Simulation summary

## rhombohedral YOF, Bi incorporated on the Y sublattice
r2SCAN results
nearest-neighbour Bi–O distance, charge state +2: 2.06 angstrom
off-center distance of the Bi dopant, charge state +2: 0.11 angstrom
nearest-neighbour Bi–O distance, charge state +1: 2.17 angstrom
off-center distance of the Bi dopant, charge state +1: 0.12 angstrom